{"formula": "MgO2Zn", "sg": "P4/nmm, no. 129", "case": "Cu_Zn center, sublattice concentration 1/8", "xc": "MS0", "net spin moment of the cell [μB]": 1, "largest spin moment on one atom [μB]": 0.693}
{"formula": "Ag2Br4Hg", "sg": "I-42m, no. 121", "case": "neutral Br_Hg center, 35-atom host supercell", "xc": "r2SCAN+D4", "net spin moment of the cell [μB]": 0.977, "largest spin moment on one atom [μB]": 0.089}
{"formula": "Cd4NiPd2", "sg": "I4/mmm, no. 139", "xc": "SOGGA", "remark": "doubtful: the cell and its end members may not have kept one structure", "energy of mixing from Pd3Cd4 and Ni3Cd4 in the Immm structure [meV/atom]": 8.310}
{"formula": "GeMn3", "sg": "R-3m, no. 166", "xc": "DFT (PBEsol)", "elastic constant C44 [GPa]": 140.8, "largest spin moment on one atom [μB]": 1.684, "Poisson's ratio (Hill average)": 0.354, "longitudinal speed of sound in a polycrystal [km/s]": 6.025, "transverse speed of sound in a polycrystal [km/s]": 2.865, "elastic Debye temperature [K]": 423.9, "expt.": "GeMn3 (hexagonal, P63/mmc): ordered moment 2 μB (for Mn, neutron diffraction)"}
{"formula": "Co7Ti5", "sg": "P-3m1, no. 164", "xc": "MEAM (force field)", "elastic constant C44 [GPa]": 57.80, "Poisson's ratio (Hill average)": 0.315, "longitudinal speed of sound in a polycrystal [km/s]": 6.243, "transverse speed of sound in a polycrystal [km/s]": 3.243, "elastic Debye temperature [K]": 464.0}
{"formula": "AsIn3Sb2", "sg": "C2/m, no. 12", "xc": "r2SCAN+SOC", "density of states within about 0.4 eV of the Fermi level [states/eV per atom]": 0.351}
{"formula": "Ti2MnPt2PdAl2", "sg": "P-4m2", "case": "neutral Pt-on-Pd antisite, 32-atom cell", "xc": "DFT (r2SCAN)", "density of states within about 0.4 eV of the Fermi level [states/eV per atom]": 0.482}
{"formula": "Au2Pd", "sg": "R-3m, no. 166", "case": "(10-11) facet, slab thickness = 13.5 Å", "xc": "DFT (PBEsol)", "calculated band gap [eV]": 0.00}
{"formula": "Se4SnV", "case": "S_Se center (next to 2 Sn and 1 V) in a sheet, with 6.25% sulfur", "xc": "DFT (PBEsol)", "work function [eV]": 5.47}
{"formula": "Cs3KS2", "sg": "P-4m2, no. 115", "case": "Se_S center, sublattice concentration 1/8", "xc": "r2SCAN+D4", "substitution energy [eV]": 0.01}
{"formula": "Al2Y8Zn", "sg": "C2/m, no. 12", "xc": "r2SCAN+SOC", "remark": "doubtful: it includes the strain energy of another functional's geometry", "formation energy [eV/atom]": -0.23}
{"formula": "BaMnO6Pt", "sg": "P312, no. 149", "case": "neutral V_Ba center, 54 atoms per supercell, pure elements as reference", "xc": "hybrid DFT (HSE06)", "remark": "doubtful: it includes the strain energy of another functional's geometry", "formation energy [eV]": 11.08}
{"formula": "Ba3Pb5", "sg": "Cmcm, no. 63", "case": "(110) facet, slab thickness = 14.0 Å", "xc": "PET-OMat-S (machine-learned potential)", "surface energy [J/m2]": 0.33}
{"formula": "Ag2HgOSiTe3", "sg": "Cm, no. 8", "xc": "DFT (PBEsol)", "volume [Å³/atom]": 27.4}
{"formula": "baddeleyite-type NOTa", "case": "Mg_Ta center, sublattice concentration 1/8", "xc": "DFT (r2SCAN)", "net spin moment of the cell [μB]": 1, "largest spin moment on one atom [μB]": 0.274}
{"formula": "O6Ta2V", "sg": "C2/m, no. 12", "xc": "DFT (r2SCAN)", "formation energy [eV/atom]": -2.89}
{"formula": "Mg4Pt3", "sg": "R-3m, no. 166", "case": "Au_Pt center (14-fold site), sublattice concentration 1/12", "xc": "HSEsol", "density of states within about 0.4 eV of the Fermi level [states/eV per atom]": 0.283}
{"formula": "CuAl5", "sg": "Pmmm", "case": "(110) surface, 6.7 Å film", "xc": "hybrid DFT (HSE06)", "density of states within about 0.2 eV of the Fermi level [states/eV per atom]": 0.401}
{"formula": "Zr2InAl", "sg": "P4/mmm", "case": "(110) surface, 4.3 Å film", "xc": "TASK", "calculated band gap [eV]": 0.00}
{"formula": "HfMg2NP3Ti", "sg": "C2/m, no. 12", "xc": "DFT (r2SCAN)", "density [g/cm³]": 4.783, "mean distance to the nearest neighbour [Å]": 2.430, "lattice constant a [Å]": 12.19, "lattice constant b [Å]": 7.070, "lattice constant c [Å]": 7.400, "β of the conventional cell [°]": 123.7}
{"formula": "As3Cd2Ge2P", "sg": "C2, no. 5", "xc": "hybrid DFT (HSE06)", "electron effective mass [m_e]": 0.05}
{"formula": "Pt2Ti", "sg": "Immm, no. 71", "case": "(010) facet, slab thickness = 11.3 Å", "xc": "HSE03+SOC", "calculated band gap [eV]": 0.00}
{"formula": "Cd2Mg2S5Zn", "sg": "Imm2, no. 44", "xc": "DFT (PBEsol)", "bulk modulus [GPa]": 63}
{"formula": "Ga2NP", "sg": "R3m, no. 160", "case": "Si_Ga center (next to 4 N), sublattice concentration 1/16", "xc": "DFT (r2SCAN)", "substitution energy [eV]": 0.19}
{"formula": "Al4AsPSb2", "sg": "Cm, no. 8", "xc": "hybrid DFT (HSE06)", "lattice constant a [Å]": 13.73, "lattice constant b [Å]": 4.146, "lattice constant c [Å]": 7.196, "density [g/cm³]": 3.766, "mean distance to the nearest neighbour [Å]": 2.470, "β of the conventional cell [°]": 100.0}
{"formula": "MoS8Ta2W", "sg": "Imm2, no. 44", "case": "Br_S center (site 4 of 4), sublattice concentration 1/16", "xc": "rVV10", "substitution energy [eV]": 0.90}
{"formula": "Cu2Ge2Ni3", "sg": "R-3m, no. 166", "case": "(10-11) facet, slab thickness = 10.1 Å", "xc": "HSE12s", "work function [eV]": 4.75}
{"formula": "CuPtSc", "sg": "I4mm, no. 107", "xc": "WC", "remark": "doubtful: it includes the strain energy of another functional's geometry", "formation energy [eV/atom]": -0.74}
{"formula": "Fe4Se3S3", "sg": "R32", "xc": "DFT (r2SCAN)", "magnetic moment [μB/atom]": 1.06}
{"formula": "Hf4NiSn", "sg": "P4/mcc, no. 124", "case": "(101) facet, slab thickness = 6.3 Å", "xc": "DFT (PBEsol)", "surface energy [J/m2]": 1.76}
{"formula": "Al5As3Sb2", "sg": "R3m, no. 160", "case": "(11-20) facet, slab thickness = 6.2 Å", "xc": "DFT-LDA", "electron affinity [eV]": 5.16}
{"formula": "FeIr4Ru", "sg": "Pmmm, no. 47", "case": "neutral V_Ru center, 36-atom host supercell", "xc": "DFT (r2SCAN)", "mean outward shift of the defect site's first shell of neighbours [Å]": -0.024, "largest shift of a host atom [Å]": 0.054}